First-principles data

IrNi₃Si₄ (space group Pm), under biaxial strain of +0.75% in the (010) plane by GFN1-xTB (tight binding) (remark: doubtful: it relaxed to a cell whose proportions differ from the given one's by over 8%) -> E_strained − E_unstrained 0.592 meV per atom, avg. in-plane stress (+ = tension) 1.006 GPa